First-principles data

When HfTiO4 [Pmn21] (at 2 GPa) is calculated with PET-OMat-S (machine-learned potential), the V/N is 11.6 Å³/atom.